H2 adsorbed on a full inhibitor layer of benzotriazole (bound by benzotriazole → C6H4N3* + ½ H2; 5.0 per nm²) on TiN(100) (clean surface) (1.78 nm² surface unit cell) was studied in rev-vdW-DF2//r2SCAN+rVV10 (remark: r2SCAN+rVV10 missed its lab check on layers' densities and losses), where its molecular adsorption energy (negative if bound) equals -0.12 eV.

The reaction C4H10N* + H2 → BuNH2 + H* at a full inhibitor layer of butylamine (bound by BuNH2 → C4H10N* + ½ H2; 6.1 per nm²) on clean tungsten (110) surface (1.48 nm² surface unit cell) was studied in r2SCAN+rVV10 (remark: this method missed its lab check on layers' densities and losses), where its reaction energy (from the separated reactants to the adsorbed products) equals 0.17 eV, its reaction energy (from the separated reactants to the separated products) equals 0.48 eV and its desorption energy of the gaseous product equals 0.30 eV.

The reaction O-H* + Hf(NMe2)4 → O-Hf(NMe2)3* + HNMe2 (Hf(NMe2)4 = tetrakis(dimethylamido)hafnium) at a full inhibitor layer of butyltrihydroxysilane (bound by Si(nBu)(OH)3 + OH* → SiC4H11O3* + H2O; 4.2 per nm²), less one molecule per cell, on a-HfO2 slab with 6.7 surface OH per nm² (1.19 nm² surface unit cell) was studied in ωB97M-V//r2SCAN+rVV10 (remark: not checked against measurements; one patch of a glass that a learned potential made; the inhibitors move aside, over an unknown barrier; the reference layer relaxed to a lower form), where its transition-state energy (relative to the separated reactants) equals 1.79 eV, its activation barrier (from the adsorbed state) equals 2.84 eV, its shift of the transition-state energy by the inhibitor (inhibited less uninhibited surface, each at its best site) equals 3.92 eV, its reaction energy (from the separated reactants to the adsorbed products) equals 0.69 eV and its reaction energy (from the separated reactants to the separated products) equals 0.05 eV.

Within transition-state theory on HSE06-D3(BJ)//r2SCAN+rVV10, tetrakis(dimethylamido)hafnium adsorbed on a full inhibitor layer of aniline (bound by aniline → C6H6N* + H*; 1.4 per nm²) on amorphous SiO2 dried to 1.4 free OH per nm², with strained Si atoms exposed (1.45 nm² surface unit cell) (remark: not checked against measurements; one patch of a glass that a learned potential made; the slab has a lower form; with estimated vibrations) is found to have a Arrhenius activation energy of molecular desorption (250 °C) of 1.72 eV, a log10 of the rate constant of molecular desorption in s⁻¹ (150 °C) of 1.7, a log10 of the rate constant of molecular desorption in s⁻¹ (250 °C) of 5.7 and a log10 of the rate constant of molecular desorption in s⁻¹ (350 °C) of 8.3.

Within rev-vdW-DF2//r2SCAN+rVV10, dicarbonyl(cyclopentadienyl)cobalt adsorbed on clean copper (111) surface (0.88 nm² surface unit cell) (remark: this method missed its lab check on desorption; a structure isn't fully relaxed) is found to have a molecular adsorption energy (negative if bound) of -0.91 eV.

Within optB88-vdW//r2SCAN+rVV10, the reaction Cu(hfac)2 → C10HCuF12O4* + H* (by C-H scission; Cu(hfac)2 = bis(hexafluoroacetylacetonato)copper) on clean ruthenium (0001) surface (1.57 nm² surface unit cell) (remark: r2SCAN+rVV10 missed its lab check on barriers) is found to have a transition-state energy (relative to the separated reactants) of -3.09 eV.